First-principles data

w-AlN, Ca atom occupying an Al lattice site paired with a Zn atom occupying an Al lattice site, charge +1, spin 3/2, about Cs symmetry, nucleus: Al with 4 N at 1.86 to 1.90 Å, 1.9 Å from the atom with the most spin, mean of 2 alike, the higher in isotropic coupling's size of 2 such; DD-PBE0 on HSE06 geometries (remark: a state with opposed spins is lower; the ground state is unsure; the isotropic part lacks core polarization); isotropic component of the aluminum-27 hyperfine interaction -9.30 MHz; ²⁷Al anisotropic hyperfine constant b (A∥ = a + 2b) 0.30 MHz
tetragonal GeO₂, Al atom occupying a Ge lattice site paired with a N atom occupying an O lattice site, charge +1, spin 1/2, about C1 symmetry, nucleus: Al with 5 O at 1.76 to 1.97 Å and 1 N at 1.89 Å, part of the defect, 1.89 Å from the atom with the most spin; HSE (remark: this charge is never the stable one; the isotropic part lacks core polarization); isotropic component of the aluminum-27 hyperfine interaction -14.1 MHz; ²⁷Al anisotropic hyperfine constant b (A∥ = a + 2b) 1.90 MHz
alpha-Al₂O₃ (R3̄c), Pb atom occupying an Al lattice site, charge 0, spin 1/2, about C3 symmetry, nucleus: Al with 6 O at 1.88 to 1.96 Å, 2.96 Å from the atom with the most spin; r2SCAN on HSE06 geometries (remark: the isotropic part lacks core polarization); isotropic component of the aluminum-27 hyperfine interaction -2.93 MHz; ²⁷Al anisotropic hyperfine constant b (A∥ = a + 2b) 0.36 MHz
wurtzite GaN, Al atom occupying a Ga lattice site paired with a Zn atom occupying a Ga lattice site, charge 0, spin 1/2, about C1 symmetry, nucleus: Al with 4 N at 1.86 to 1.91 Å, part of the defect, 3.83 Å from the atom with the most spin; HSE (remark: the isotropic part lacks core polarization); isotropic component of the aluminum-27 hyperfine interaction -2.37 MHz; ²⁷Al anisotropic hyperfine constant b (A∥ = a + 2b) 0.25 MHz
alpha-quartz SiO₂ (P3₂21), Al atom occupying a Si lattice site paired with K in an interstitial position, charge +1, spin 1/2, about C1 symmetry, nucleus: Al with 4 O at 1.68 to 1.79 Å, part of the defect, 1.79 Å from the atom with the most spin; r2SCAN on HSE06 geometries (remark: HSE06, which gave the structure, may spread the hole too far; the isotropic part lacks core polarization); isotropic component of the aluminum-27 hyperfine interaction -26.3 MHz; ²⁷Al anisotropic hyperfine constant b (A∥ = a + 2b) -0.42 MHz